First-principles data

zircon-type HfSiO4, Y–Y complex (Y_Hf–Y_Hf), charge 0, spin 1, about C2h symmetry, nucleus: Y with 8 O at 2.13 to 2.45 Å, part of the defect, 2.35 Å from the atom with the most spin, mean of 2 alike; DD-PBE0 on HSE06 geometries (remark: the isotropic part lacks core polarization); ⁸⁹Y isotropic hyperfine coupling constant: 3.45 MHz; axial component b of the ⁸⁹Y hyperfine tensor (where A∥ = a + 2b): 0.09 MHz
hexagonal La2O3 (space group P-3m1), Y on La's site, charge +1, spin 1/2, about C1 symmetry, nucleus: Y with 7 O at 2.19 to 2.92 Å, part of the defect, 2.92 Å from the atom with the most spin; DD-PBE0 on HSE06 geometries (remark: the isotropic part lacks core polarization); ⁸⁹Y isotropic hyperfine coupling constant: 5.60 MHz; axial component b of the ⁸⁹Y hyperfine tensor (where A∥ = a + 2b): -0.33 MHz
cubic Y2O3 (space group Ia-3), Cu on Y's site, charge +1, spin 1/2, on the Y site with 6 O at a mean 2.28 Å, about C1 symmetry, nucleus: Y with 6 O at 2.21 to 2.37 Å, 2.37 Å from the atom with the most spin; DD-PBE0 on HSE06 geometries (remark: hardly checked against measurements for such a metal; the isotropic part lacks core polarization); ⁸⁹Y isotropic hyperfine coupling constant: 5.03 MHz; axial component b of the ⁸⁹Y hyperfine tensor (where A∥ = a + 2b): 0.21 MHz
monoclinic ZrO2, Ta–Y complex (Ta_Zr–Y_Zr), charge +1, spin 1/2, about C1 symmetry, nucleus: Y with 7 O at 2.18 to 2.36 Å, part of the defect, 2.36 Å from the atom with the most spin; PBEsol on HSE06 geometries (remark: the isotropic part lacks core polarization); ⁸⁹Y isotropic hyperfine coupling constant: 2.57 MHz; axial component b of the ⁸⁹Y hyperfine tensor (where A∥ = a + 2b): 0.05 MHz
alpha-Al2O3, Y–Zn complex (Y_Al–Zn_Al), charge 0, spin 1/2, about C1 symmetry, nucleus: Y with 8 O at 2.07 to 3.04 Å, part of the defect, 4.19 Å from the atom with the most spin; HSE06 (remark: the isotropic part lacks core polarization); ⁸⁹Y isotropic hyperfine coupling constant: -7.78 MHz; axial component b of the ⁸⁹Y hyperfine tensor (where A∥ = a + 2b): -2.60 MHz